{"compound": "elemental silicon (Si)", "system": "Fᵢ–Pt_Si, charge 0, spin 1/2, about Cs symmetry, nucleus: Si with 1 F at 1.85 Å, 1 Pt at 2.25 Å and 2 Si at 2.34 Å, 2.25 Å from the atom with the most spin", "method": "HSE06", "remark": "sensitive to the k-mesh", "net spin within the atom's Voronoi cell [electrons]": 0.021, "s contribution to the site's PAW-sphere spin magnetisation [electrons]": -0.002, "net p-electron spin within the atom's projector augmented-wave sphere [electrons]": -0.004, "d contribution to the site's PAW-sphere spin magnetisation [electrons]": 0.007}
{"compound": "β-trisilicon tetranitride", "space_group": "P6₃/m", "system": "N_Si center, charge 0, spin 1/2, about C1 symmetry, nucleus: Si with 4 N at 1.71 to 1.77 Å, 2.63 Å from the atom with the most spin", "method": "r²SCAN on HSE06 geometries", "net spin within the atom's Voronoi cell [electrons]": 0.015}